{"formula": "gaseous V(vinyl)4⁺", "case": "triplet, rearranged, cation of: tetravinylvanadium", "xc": "ωB97X-D3(BJ)", "shortest V–C distance [Å]": 1.952}